DFT results

Crystal; Case; Method; Remark; Result
unsupported 6-cation-layer HfO₂ (001) slab cleaved from the monoclinic P21/c phase; with 1 × (O replaced by 2 Cl) on each face per 26 Å² cell; one-shot HSE06 on r2SCAN+rVV10 orbitals and geometries; "not checked against measurements; the k-mesh can miss a band edge"; "two-surface average ionization energy (IE) 9.03 eV; electron affinity E_vac − EC (avg. of both sides) 3.36 eV; calculated bandgap (counting any surface states) 5.67 eV"
unsupported 7-cation-layer ZrO₂ (010) slab cleaved from the monoclinic P21/c phase; bare; HSE06 on r2SCAN+rVV10 geometries; "not checked against measurements; the k-mesh can miss a band edge"; "two-surface average ionization energy (IE) 8.91 eV; electron affinity E_vac − EC (avg. of both sides) 3.83 eV; calculated bandgap (counting any surface states) 5.08 eV"
freestanding (101)-oriented nonpolar Pbcn Hf₀.₅Zr₀.₅O₂ thin film with a thickness of 7 cation layers; indexed on a 4.9 × 5.7 × 5.2 Å cell, Hf and Zr in alternate planes, bare; one-shot HSE06 on r2SCAN+rVV10 orbitals and geometries; "this method missed its lab check; the k-mesh can miss a band edge"; bulk-referenced ionization potential (average of the two surfaces) 7.82 eV